Calculated properties

Crystal; Symmetry; System; Theory; Result
LiTiPtTl; F-43m; -; DFT-PBEsol; "elastic tensor component C44 77.68 GPa; Poisson's ratio (Voigt–Reuss–Hill average) 0.338; aggregate compressional wave velocity V_P 4.070 km s⁻¹; isotropic aggregate V_S 2.015 km s⁻¹; Debye temperature from elastic constants 267.2 K"
MgGaAlO4; Imma; on the lattice of MgInAlO4; DFT-HSE06; calculated electronic band gap 4.8 eV